Computed values

MACE-MPA-0 (machine-learned potential) predicts that the Al$_{3}$NPAs(010) surface [Imm2] (d$_{slab}$ = 7.4 Å) has a specific surface energy of 0.66 J/m^2.

DFT-PBEsol gives CaLi2 [I41/amd] a cell parameter a of 6.142 Å, a lattice parameter c of 8.635 Å, a ρ$_{calc}$ of 1.100 g/cm³, a mean nearest-neighbour (NN) spacing of 3.236 Å and a mean Li–neighbor distance (6 nearest neighbors) of 3.065 Å.

RPBE predicts that Ga$_{3}$AsSb$_{2}$ [P3m1] (remark: doubtful) has an electronic density of states near the Fermi level (within about 0.4 eV) of 0.042 states/eV per atom.

DFT (r2SCAN) predicts that the $\mathrm{S_{Cl}}$ defect in cubic antiperovskite Na$_{3}$OCl (1-in-8 replacement) has a total spin moment per cell of 0.998 μ_B and a maximum site-projected spin moment of 0.121 μ_B.

DFT-PBEsol predicts that a nanosheet of InGaS$_{2}$ [R3m] (layer number N = 1) (remark: doubtful) has an ionization potential of 6.54 eV.

DFT-PBEsol predicts that the (10-10) surface of wurtzite CuCl [P63mc] (13.2 Å film) (remark: doubtful: the cells may differ in a second way, such as a distortion that only some of them made, so their differences needn't come from the stated change) has an ionization potential of 5.38 eV.

PET-OMat-S (machine-learned potential) predicts that SnSi$_{2}$Ge$_{3}$ [Imm2] has a bulk modulus B$_{0}$ of 60 GPa.

DFT (r2SCAN) gives the TiGeSi(100) surface [Fdd2] (d$_{slab}$ = 6.2 Å) a WF of 4.06 eV.